Within HSE, a pair made of Be replacing Ga and Mn replacing Ga in gallium nitride (charge q = +1, electron spin 1, symmetry ≈ Cs) is found to have a total spin population on the Be atoms of 0.01 electrons, a total spin population on the Ga atoms of 0.10 electrons, a total spin population on the Mn atoms of 2.20 electrons and a total spin population on the N atoms of -0.30 electrons.